According to r2SCAN, Ag₅ZrY₄ (P4/mmm) has a number of electrons in occupied 4d states per Y atom of 2.1, a barycentre of the filled part of the Y 4d band referenced to the Fermi energy of -1.89 eV, a number of electrons in occupied 4d states per Zr atom of 3.1, a barycentre of the filled part of the Zr 4d band referenced to the Fermi energy of -1.57 eV, a number of electrons in occupied 4d states per Ag atom of 9.7 and a barycentre of the filled part of the Ag 4d band referenced to the Fermi energy of -5.23 eV. According to r2SCAN, ZnCaGe₂N₄ (I4̄) has a number of electrons in occupied 2p states per N atom of 4.5 and a VBM-referenced center of mass of the occupied N 2p partial DOS of -2.38 eV. At the r²SCAN+rVV10 level, Ba2GaBi4 (I4/mmm) shows a number of electrons in occupied 5p states per Ba atom of 6.0, a barycentre of the filled part of the Ba 5p band referenced to the Fermi energy of -13.72 eV, a number of electrons in occupied 4s states per Ga atom of 1.8, a barycentre of the filled part of the Ga 4s band referenced to the Fermi energy of -5.55 eV, a number of electrons in occupied 4p states per Ga atom of 1.8 and a number of electrons in occupied 6s states per Bi atom of 1.9. At the r²SCAN+rVV10 level, La₆P₅ (C2/m) shows a number of electrons in occupied 5d states per La atom of 2.0, a number of electrons in occupied 4f states per La atom of 0.1, a barycentre of the filled part of the La 4f band referenced to the Fermi energy of -2.09 eV, a number of electrons in occupied 3p states per P atom of 3.8 and a barycentre of the filled part of the P 3p band referenced to the Fermi energy of -2.41 eV.